First-principles data

P6/mmm TaB2(0001) on Ima2 Ca2Ga2O5(110) was studied in r²SCAN+rVV10, where its shortest interatomic distance across the interface equals 1.83 Å and its dipole potential step across the interface equals 1.60 eV.
a SrBi2Ta2O9 (100)/SrTiO3 (100) junction was studied in r²SCAN+rVV10, where its work of separation W_sep equals 1.93 J m-2, its shortest interatomic distance across the interface equals 1.94 Å and its dipole potential step across the interface equals 1.31 eV.
Sc10Pb4N3 (I4/mmm) was studied in r2SCAN, where its bulk modulus K equals 97 GPa.
Mo on a Ge (110) substrate was studied in r²SCAN with HSE06 band edges, where its Schottky barrier Φ_n equals 0.493 eV and its Schottky barrier Φ_p equals 0.160 eV.
a NiWO4 (120)/TaON (100) junction was studied in r²SCAN+rVV10 with HSE06 band edges, where its VBO (NiWO4 − TaON) equals 0.0565 eV and its CBO (NiWO4 − TaON) equals 0.866 eV.
Within r²SCAN+rVV10 with HSE06 band edges, R-3 NiTiO3(0001) on F-43m GaSb(111)A is found to have a VBO (NiTiO3 − GaSb) of -3.09 eV and a CBO (NiTiO3 − GaSb) of 0.459 eV.
a GaSe (0001) (P63/mmc)/ZnCN2 (110) junction was studied in r²SCAN+rVV10, where its work of separation W_sep equals 0.269 J m-2, its shortest interatomic distance across the interface equals 3.14 Å and its dipole potential step across the interface equals -0.318 eV.
Within r²SCAN+rVV10, an Au (111)/La2SiO5 (10-1) junction, lattice match 3 is found to have a shortest interatomic distance across the interface of 2.42 Å and a dipole potential step across the interface of 1.09 eV.
a SiGe (110)/Si (110) junction was studied in r²SCAN+rVV10, where its work of separation W_sep equals 3.48 J m-2, its shortest interatomic distance across the interface equals 2.35 Å and its dipole potential step across the interface equals 0.0670 eV.
the Ir (001)–Na2O (111) interface was studied in r²SCAN+rVV10 (remark: this method failed a lab check: a work of adhesion's change between two substrates), where its work of separation W_sep equals 0.830 J m-2, its work of adhesion (limited to the metal's work of cohesion) equals 0.834 J m-2 and its θ_c equals 140 deg.
the junction between Al0.9375In0.0625N and AlN grown on Al0.9375In0.0625N(10−10) was studied in HSE06+SOC (remark: this method failed a lab check: barrier for holes), where its VBO (Al0.9375In0.0625N − AlN) equals 0.170 eV.
Within r²SCAN+rVV10 with HSE06 band edges, a MgSe (100)/Rb2S3 (110) junction is found to have a VBO (MgSe − Rb2S3) of -0.104 eV and a CBO (MgSe − Rb2S3) of 0.0374 eV.
the Ag (111)–Sc2O3 (110) interface was studied in r²SCAN+rVV10, where its interfacial distance equals 2.28 Å.
a FeB (110)/Bi2O2S (011) junction was studied in r²SCAN+rVV10, where its shortest interatomic distance across the interface equals 1.33 Å and its dipole potential step across the interface equals 1.73 eV.
Within r²SCAN+rVV10, an Y2Ti2O7 (100)/Ag2BaSnSe4 (001) junction is found to have a work of separation W_sep of 0.776 J m-2, a shortest interatomic distance across the interface of 2.57 Å and a dipole potential step across the interface of -0.391 eV.
Within r²SCAN+rVV10 with HSE06 band edges, a BaSiO3 (001)/CaMg2Bi2 (10-11) junction is found to have a VBO (BaSiO3 − CaMg2Bi2) of -5.31 eV and a CBO (BaSiO3 − CaMg2Bi2) of 0.576 eV.